SiH(CH₃)₃ adsorbed on the Ir(111) surface
functional: rev-vdW-DF2
length of the C–Si bond in the adsorbed state: 1.88 Å
length of the Si–H bond in the adsorbed state: 1.50 Å